## WZ AlN(0001) between (0001)-oriented ruthenium plates with no voltage across them, 12 cation planes thick, hcp Ru strained to fit the film, abrupt single-domain model, planes counted from the interface that the polarization points away from
r²SCAN+rVV10 results
remark: not checked against measurements
polar cation–anion offset (out of plane, cation plane no. 1): 0.57 Å
polar cation–anion offset (out of plane, cation plane no. 2): 0.59 Å
polar cation–anion offset (out of plane, cation plane no. 3): 0.59 Å
polar cation–anion offset (out of plane, cation plane no. 4): 0.59 Å
polar cation–anion offset (out of plane, cation plane no. 5): 0.59 Å
polar cation–anion offset (out of plane, cation plane no. 6): 0.59 Å

## rutile GeO₂ (No. 136), titanium substitutional on germanium (Ti_Ge), in its lowest form at each charge
HSE06 hybrid DFT results
remark: not checked against measurements
minimum principal component of the elastic dipole tensor for q = 0 (positive = expansive): 4.0 eV
intermediate principal elastic dipole component, charge 0 (sign convention: positive = expansive): 5.4 eV
largest eigenvalue of the defect force-dipole tensor at charge 0 (positive when the defect expands the lattice): 6.7 eV